Computed values

N dangling bond bonded to two Si and one Ga, close to the interface of Si3N4 on polar GaN faces, 1.5 Å into the amorphous Si3N4 from interface 1, the Ga face, (0001), of GaN against Si3N4, total charge 0, reaction: N• + H2 → N-H + H by HISS (remark: one path at one site in one model; the bonds that change differ from those named; the released atom ends up bonded, not free; not checked against measurements) => final-state energy relative to the isolated neutral dangling bond and gas-phase H2 -0.92 eV, asymptotic reaction energy (separated reactants to separated products) -0.55 eV